First-principles data

formula & system & method & remark & QTAIM charge of the reacting Cu atom at the transition state [e] & QTAIM charge of the reacting Ru atom at the transition state [e] & QTAIM charge of the reacting C atom at the transition state [e] \\
\hline
Cu(111) (clean surface) & reaction Ru(tmm)(CO)3 → Ru(tmm)(CO)2* + CO* (Ru(tmm)(CO)3 = tricarbonyl(trimethylenemethane)ruthenium) at a full inhibitor layer of pyridine (bound by pyridine → C5H4N* + ½ H2; 4.7 per nm²), less one molecule per cell,, in-plane cell area 1.48 nm² & r2SCAN+rVV10 & an unconfirmed saddle; the inhibitors move aside, over an unknown barrier & 0.12 & 0.75 & 0.62 \\